Calculated properties

[r2SCAN] ordered Sc0.25Al0.75N in R3m, No. 160, -0.75% biaxial strain in the (0001) plane: lowest zone-center optical phonon frequency (negative if imaginary) = 92.20 cm^-1, ε_∞ (isotropic average) = 4.917, static refractive index n(0) averaged over directions = 2.217, extraordinary minus ordinary refractive index = -0.052
[PET-OMat-S (machine-learned potential)] intermetallic NbMoIr2Al4 in P-4m2, No. 115: lowest zone-center optical phonon frequency (negative if imaginary) = 71.19 cm^-1
[r2SCAN] ruthenium aluminum silicide Ru2AlSi in Fm-3m, No. 225, -0.5% uniaxial strain along [110]: electronic density of states near the Fermi level (within about 0.2 eV) = 0.388 states/eV per atom, mean Fermi velocity ⟨v_F⟩ = 6.679 10⁵ m/s, elastic strain energy = 0.339 meV/atom, σ (uniaxial, tension positive) = -1.731 GPa
[HSE06] strontium gold germanide SrAuGe3 in I4mm, No. 107 (remark: doubtful: it includes the strain energy of another functional's geometry): heat of formation = -0.39 eV atom⁻¹
[MACE-MPA-0 (machine-learned potential)] ordered PbMnS1.5Te0.5 in Pm, No. 6 (remark: not the ground state): bulk elastic modulus = 35 GPa
[PET-OMat-S (machine-learned potential)] calcium tin nitride CaSnN2 in I-42d, No. 122 (remark: doubtful: it relaxed to a cell whose proportions differ from the given one's by over 8%): lowest zone-center optical phonon frequency (negative if imaginary) = 156.9 cm^-1
[revTPSS] Hf3MnO in Pm-3m: V/N = 16.4 Å3/atom
[PET-OMAD-S (machine-learned potential)] MgSiO3 in R32, No. 155: elastic tensor component C44 = 126.5 GPa, VRH Poisson's ratio = 0.253, speed of sound (longitudinal, polycrystalline) = 9.898 km s⁻¹, transverse sound velocity v_t of the polycrystalline aggregate = 5.693 km s⁻¹, θ_D^el = 913.8 K; vs lab value: MgSiO3 (enstatite, Pbca): Poisson's ratio 0.22, Debye temperature 734 K (298 K, from elastic constants); MgSiO3 (perovskite, Pnma): longitudinal speed of sound 10.88 km/s (298 K), transverse speed of sound 6.69 km/s (298 K)
[r2SCAN] vanadium ruthenium cobalt silicide VRuCoSi3 in R3m, No. 160, -2% biaxial strain in the (0001) plane: V/N = 13.6 Å3/atom
[rVV10] ordered Cd0.5Hg0.5Se in R3m, No. 160: V/N = 30.9 Å3/atom
[r2SCAN] intermetallic RuIr7 in Fm-3m, No. 225: density = 21.27 g/cm^3, ⟨d_NN⟩ = 2.713 Å, a = 7.673 Å, average of the 12 shortest interatomic distances from the Ru site = 2.713 Å
[PBEsol] ordered BaGe1.5Sn0.5 in Pmm2, No. 25 (remark: without LO-TO splitting): highest phonon wavenumber at q = 0 (without LO–TO splitting) = 195 cm^-1
[PET-OMAD-S+D3(BJ) (machine-learned potential)] calcium magnesium sulfide CaMgS2 in Cmcm, No. 63: heat of formation = -1.90 eV atom⁻¹
[Stillinger-Weber (force field)] ordered Hg0.5Zn0.5S in P3m1, No. 156: V/N = 22.3 Å3/atom
[LDA] Y2H2SeS3 in Pm, No. 6, -0.75% uniaxial strain along [010]: calculated electronic band gap = 1.74 eV
[HSE06] Sc2Zr2CoNiZn2 in I4mm (remark: without LO-TO splitting): highest phonon wavenumber at q = 0 (without LO–TO splitting) = 256 cm^-1